Simulation summary

## HfO2 (space group Pca21), Mg on Hf's site next to Ti on Hf's site, charge -1, spin 1/2, about C1 symmetry, nucleus: Ti with 7 O at 1.78 to 2.52 Å, part of the defect, 3.53 Å from the atom with the most spin
DD-PBE0 on HSE06 geometries results
remark: not checked against measurements; this charge is never the stable one; the electron may be partly the host's own; the sign means little, as η is near 1
e²qQ/h of ⁴⁷Ti: -36.6 MHz

## rutile TiO2, F_O–F_O complex, charge +1, spin 1/2, about C1 symmetry, nucleus: Ti with 6 O at 2.01 to 2.04 Å, with the most spin
PBEsol on HSE06 geometries results
remark: not checked against measurements; this charge is never the stable one
e²qQ/h of ⁴⁷Ti: 12.2 MHz